α-cristobalite SiO₂(101) surface with 4.9 single silanol groups per nm², surface O atom (bonded to H and Si, and to Ga of the adsorbate; level with the adsorbate-free surface's top heavy atom) beside the adsorbed product of the step Ga-O-H* + HfCl4 → Ga-O-HfCl3* + HCl (earlier: GaMe3 binds at O-H and loses Me as CH4, then H2O replaces the grafted group's Me with OH, releasing CH4 (twice)), adsorbed at a surface density of 0.61 × 10¹⁴ per cm² by HSE06 ΔSCF on r²SCAN+rVV10 geometries (remark: its lab check passed, but had no case like this; the product may have lower forms) => binding energy Eb of the oxygen 1s level with respect to the vacuum level of the surface without adsorbates (calibrated to one measured line) 539.94 eV, O 1s core-level shift with respect to the substrate line 1.99 eV